r2SCAN+rVV10 with HSE06 band edges gives a PbSe(110) (Fm-3m)/ZrSiO<sub>4</sub>(100) (I4<sub>1</sub>/amd) junction a valence band offset of PbSe with respect to ZrSiO<sub>4</sub> of 3.80 eV and a conduction band offset of PbSe with respect to ZrSiO<sub>4</sub> of -2.38 eV.
r2SCAN+rVV10 with HSE06 band edges gives I4/mmm Na2HgO2(110) on Pm-3m BaSnO3(110) a valence band offset of Na<sub>2</sub>HgO<sub>2</sub> with respect to BaSnO<sub>3</sub> of 0.521 eV and a conduction band offset of Na<sub>2</sub>HgO<sub>2</sub> with respect to BaSnO<sub>3</sub> of 0.727 eV.
r2SCAN+rVV10 with HSE06 band edges gives a SiO<sub>2</sub>(100) (P4<sub>1</sub>2<sub>1</sub>2)/Ge(110) (Fd-3m) junction a valence band offset of SiO<sub>2</sub> with respect to Ge of -4.18 eV and a conduction band offset of SiO<sub>2</sub> with respect to Ge of 2.71 eV.
r2SCAN+rVV10 with HSE06 band edges gives a SrGa<sub>4</sub>O<sub>7</sub>(100) (C2/c)/SnO<sub>2</sub>(101) (P4<sub>2</sub>/mnm) junction a valence band offset of SrGa<sub>4</sub>O<sub>7</sub> with respect to SnO<sub>2</sub> of 0.440 eV and a conduction band offset of SrGa<sub>4</sub>O<sub>7</sub> with respect to SnO<sub>2</sub> of 1.96 eV.
r2SCAN+rVV10 with HSE06 band edges predicts that an As<sub>2</sub>Te<sub>3</sub>(201) (C2/m)/AlInAs<sub>2</sub>(100) (P-4m2) [zincblende (110)] junction has a valence band offset of As<sub>2</sub>Te<sub>3</sub> with respect to AlInAs<sub>2</sub> of 0.118 eV and a conduction band offset of As<sub>2</sub>Te<sub>3</sub> with respect to AlInAs<sub>2</sub> of -0.615 eV.
r2SCAN+rVV10 with HSE06 band edges predicts that P21/c LaTaO4(001) on I-42d ZnSnP2(110), fit 2 has a valence band offset of LaTaO<sub>4</sub> with respect to ZnSnP<sub>2</sub> of -3.03 eV and a conduction band offset of LaTaO<sub>4</sub> with respect to ZnSnP<sub>2</sub> of 0.254 eV.
r2SCAN+rVV10 with HSE06 band edges predicts that a CuI(111)A (F-43m)/CdSe(10-10) (P6<sub>3</sub>mc) junction has a valence band offset of CuI with respect to CdSe of 0.506 eV and a conduction band offset of CuI with respect to CdSe of 1.60 eV.
r2SCAN+rVV10 with HSE06 band edges gives a MgTe<sub>2</sub>(110) (Pa-3)/SrTiO<sub>3</sub>(110) (Pm-3m) junction a valence band offset of MgTe<sub>2</sub> with respect to SrTiO<sub>3</sub> of 2.91 eV and a conduction band offset of MgTe<sub>2</sub> with respect to SrTiO<sub>3</sub> of 1.31 eV.